Calculated properties

pristine (0001) facet of α-phase Al2O3, surface Al atom (bonded to 3 O, and to N of the adsorbate; 0.4 Å above the adsorbate-free surface's top heavy atom) beside intact adsorbed SiMe3(NHSiMe3), adsorbate coverage of 0.73 per nm² by r²SCAN ΔSCF on r²SCAN+rVV10 geometries (remark: its lab check passed, but had no case like this; its calibration, in a metal, may not carry over) => Al 2p3/2 core-level binding energy (CLBE, from the surface's pre-adsorption vacuum level, aligned to one measured peak) 78.39 eV
OH-terminated amorphous SiO2 (4.1 OH nm⁻²), Al atom (bonded to 3 C, and to O of the surface) of intact adsorbed AlEt3, adsorbate coverage of 0.69 per nm² by HSE06 ΔSCF on r²SCAN+rVV10 geometries (remark: its lab check passed, but had no case like this; one small patch, and a learned potential made the glass; the surface is metastable, as it has a lower form; its calibration, in a metal, may not carry over; at best metastable, as a reacted form is lower) => Al 2p3/2 core-level binding energy (CLBE, from the surface's pre-adsorption vacuum level, aligned to one measured peak) 77.64 eV
H/Si0.5Ge0.5(100)-(2×1) with two H per dimer, one on each atom, Al atom (bonded to H and 3 Cl) of intact adsorbed AlCl3, adsorbate coverage of 0.82 per nm² by r²SCAN ΔSCF on r²SCAN+rVV10 geometries (remark: its lab check passed, but had no case like this; one random arrangement of the alloy; its calibration, in a metal, may not carry over) => Al 2p3/2 core-level binding energy (CLBE, from the surface's pre-adsorption vacuum level, aligned to one measured peak) 79.64 eV
clean (110) surface of NiAl, surface Al atom (bonded to 6 Ni and 2 Al, and to F of the adsorbate; 0.2 Å above the adsorbate-free surface's top heavy atom; one of 2 alike) beside intact adsorbed TiF4, adsorbate coverage of 1.08 per nm² by PBEsol ΔSCF on r²SCAN+rVV10 geometries (remark: its lab check passed, but had no case like this; its calibration, in a metal, may not carry over) => BE(Al 2p3/2) relative to the Fermi edge with single-line experimental calibration 73.00 eV
adsorbate-free Al (111) facet, surface Al atom (bonded to 6 Al, and to F of the adsorbate; 0.3 Å above the adsorbate-free surface's top heavy atom; one of 2 alike) beside reacted WF6 (split into F5W (on Al) and F (on Al)), adsorbate coverage of 0.91 per nm² by RPBE ΔSCF on r²SCAN+rVV10 geometries (remark: its lab check passed, but had no case like this; other products may be lower) => BE(Al 2p3/2) relative to the Fermi edge with single-line experimental calibration 73.18 eV, Al 2p3/2 binding energy shift relative to the substrate peak 0.54 eV
clean (110) surface of RuAl, surface Al atom (bonded to 6 Ru and 4 Al, and to Al of the adsorbate; 0.1 Å below the adsorbate-free surface's top heavy atom) beside intact adsorbed AlEt3, adsorbate coverage of 1.00 per nm² by r²SCAN ΔSCF on r²SCAN+rVV10 geometries (remark: its lab check passed, but had no case like this; its calibration, in a metal, may not carry over) => BE(Al 2p3/2) relative to the Fermi edge with single-line experimental calibration 71.73 eV
adsorbate-free Ir (111) facet, Al atom (in CH3Al; bonded to C, and to 3 Ir of the surface) of reacted AlHMe2 (split into CH3Al (on Ir), H (on Ir) and CH3 (on Ir)), adsorbate coverage of 0.98 per nm² by RPBE ΔSCF on r²SCAN+rVV10 geometries (remark: its lab check passed, but had no case like this; its calibration, in a metal, may not carry over; other products may be lower) => BE(Al 2p3/2) relative to the Fermi edge with single-line experimental calibration 72.41 eV
clean (10-10) surface of AlN, surface Al atom (bonded to 3 N, and to N of the adsorbate; level with the adsorbate-free surface's top heavy atom; one of 2 alike) beside reacted SiMe2(NMe2)2 (split into C4H12NSi (on Al and N) and C2H6N (on Al)), adsorbate coverage of 1.08 per nm² by HSE06 ΔSCF on r²SCAN+rVV10 geometries (remark: its lab check passed, but had no case like this; its calibration, in a metal, may not carry over; other products may be lower) => Al 2p3/2 core-level binding energy (CLBE, from the surface's pre-adsorption vacuum level, aligned to one measured peak) 77.53 eV
pristine C54 TiSi2(001), Al atom (bonded to 3 C, and to Si and 2 Ti of the surface) of intact adsorbed AlMe3, adsorbate coverage of 0.64 per nm² by RPBE ΔSCF on r²SCAN+rVV10 geometries (remark: its lab check passed, but had no case like this; the thin slab distorts; the surface is metastable, as it has a lower form; its calibration, in a metal, may not carry over; a bond of the surface opens) => BE(Al 2p3/2) relative to the Fermi edge with single-line experimental calibration 73.48 eV
adsorbate-free Cu (111) facet, Al atom (bonded to 2 C, and to 3 Cu of the surface) of intact adsorbed AlHMe2, adsorbate coverage of 1.14 per nm² by RPBE ΔSCF on r²SCAN+rVV10 geometries (remark: its lab check passed, but had no case like this; its calibration, in a metal, may not carry over) => BE(Al 2p3/2) relative to the Fermi edge with single-line experimental calibration 72.29 eV
(2×1)-reconstructed Si(100) surface with each dimer atom capped by one F, Al atom (in C5H13AlO; bonded to 2 C and O, and to F of the surface) of reacted AlMe2(OiPr) (turned into C5H13AlFO (with F from the slab, on Si)), adsorbate coverage of 0.85 per nm² by HSE06 ΔSCF on r²SCAN+rVV10 geometries (remark: its lab check passed, but had no case like this; its calibration, in a metal, may not carry over; other products may be lower) => Al 2p3/2 core-level binding energy (CLBE, from the surface's pre-adsorption vacuum level, aligned to one measured peak) 79.18 eV
OH-terminated amorphous InGaZnO4 (6.9 OH nm⁻²), Al atom (in CH4AlO; bonded to O and C, and to 2 O of the surface) of the adsorbed product of the step O-AlMe2* + H2O → O-AlMe(OH)* + CH4 (earlier: AlMe3 monomer binds at O-H and loses Me as CH4), adsorbate coverage of 0.86 per nm² by PBEsol ΔSCF on r²SCAN+rVV10 geometries (remark: its lab check passed, but had no case like this; one small patch, and a learned potential made the glass; the surface is metastable, as it has a lower form; its calibration, in a metal, may not carry over; the product may have lower forms) => Al 2p3/2 core-level binding energy (CLBE, from the surface's pre-adsorption vacuum level, aligned to one measured peak) 77.77 eV